Computed values

- hexagonal Cs3AgO (P6_3/mmc): DFT (r2SCAN) formation energy from the elements -0.69 eV atom⁻¹
- rhombohedral MgHfAs2 (R3m): DFT-PBEsol formation energy from the elements -0.72 eV atom⁻¹
- trigonal Ga5Al3Se5S3 (P3m1): PET-OMat-S+D3(BJ) (machine-learned potential) formation energy from the elements -0.66 eV atom⁻¹
- Rb3Tl2AgO2S (P-4m2): DFT-PBEsol formation energy from the elements -0.67 eV atom⁻¹
- trigonal Ti4Nb3Pt2 (P-3m1): DFT-PBEsol formation energy from the elements -0.52 eV atom⁻¹
- CaLa2Pd2 (P4/mbm): WC (remark: doubtful: it includes the strain energy of another functional's geometry) formation energy from the elements -0.64 eV atom⁻¹
- Rh2Pd (I4/mmm): SOGGA (remark: doubtful: it includes the strain energy of another functional's geometry) formation energy from the elements 0.07 eV atom⁻¹
- cubic V4PdAu3Ni16 (P-43m): PET-OMat-S (machine-learned potential) formation energy from the elements -0.08 eV atom⁻¹
- ReB2-type RuB2 (P63/mmc): DFT (LDA) (remark: doubtful: it includes the strain energy of another functional's geometry) formation energy from the elements -0.29 eV atom⁻¹
- monoclinic Pt5Ni4 (C2/m): hybrid DFT (HSE06) (remark: doubtful: it includes the strain energy of another functional's geometry) formation energy from the elements -0.28 eV atom⁻¹
- AgBC4P2N2 (Cmm2): hybrid DFT (HSE06) formation energy from the elements 0.60 eV atom⁻¹
- hexagonal Ca2Au3Zn6 (P-62m): PET-OMat-S (machine-learned potential) formation energy from the elements -0.42 eV atom⁻¹
- CsVN2 (Fd-3m): DFT (r2SCAN) formation energy from the elements -1.00 eV atom⁻¹
- trigonal LiRhSe2 (P-3m1): PET-MAD-S 1.6 (machine-learned potential) formation energy from the elements -0.87 eV atom⁻¹
- tetragonal Hf2Ni2Sn (P4_2/mnm): hybrid DFT (HSE06) (remark: doubtful: it includes the strain energy of another functional's geometry) formation energy from the elements -0.61 eV atom⁻¹
- orthorhombic Ti4SiCN (Cmc2_1): hybrid DFT (HSE06) formation energy from the elements -1.18 eV atom⁻¹
- VCo3 (Pm-3m): DFT (r2SCAN) formation energy from the elements -0.01 eV atom⁻¹
- tetragonal TaMnRh6 (P4/mmm): DFT (r2SCAN) formation energy from the elements -0.43 eV atom⁻¹
- Sc6IrTeSe (P-62c): BEEF-vdW formation energy from the elements -0.84 eV atom⁻¹
- SrAsO3 (C2/m): DFT-PBEsol formation energy from the elements -2.03 eV atom⁻¹
- tetragonal SrCaAg (I4mm): optPBE-vdW formation energy from the elements -0.24 eV atom⁻¹
- orthorhombic FeCoPBr (Pmm2): rev-vdW-DF2 formation energy from the elements -0.11 eV atom⁻¹
- monoclinic NbSn2PtTe8 (P2/m): DFT (LDA) (remark: doubtful: it includes the strain energy of another functional's geometry) formation energy from the elements -0.18 eV atom⁻¹
- monoclinic La5Ag4 (C2/m): r²SCAN+D3(BJ)+SOC (remark: doubtful: it includes the strain energy of another functional's geometry) formation energy from the elements -0.16 eV atom⁻¹
- rhombohedral Pd2CuSn4 (R-3m): PET-OMAD-S (machine-learned potential) formation energy from the elements -0.35 eV atom⁻¹
- rhombohedral BiI3 (R-3): DFT (r2SCAN) (remark: doubtful: it includes the strain energy of another functional's geometry) formation energy from the elements -0.71 eV atom⁻¹ [lab value: formation enthalpy = -151 kJ/mol (298 K)]
- RbTlI2 (R-3m): SevenNet-l3i5 (machine-learned potential) formation energy from the elements -1.19 eV atom⁻¹
- cubic TiMnPtAl (F-43m): DFT-PBEsol formation energy from the elements -0.72 eV atom⁻¹
- monoclinic TaNbMoP3 (Cm): AM05 (remark: doubtful: it includes the strain energy of another functional's geometry) formation energy from the elements -0.94 eV atom⁻¹
- orthorhombic Mn2SeSO8 (Amm2): DFT (r2SCAN) formation energy from the elements -1.50 eV atom⁻¹
- tetragonal HfGeO4 (I4_1/amd): DFT (r2SCAN) formation energy from the elements -2.88 eV atom⁻¹
- rhombohedral Ir3Sn4 (R-3m): PET-OMAD-S (machine-learned potential) formation energy from the elements -0.23 eV atom⁻¹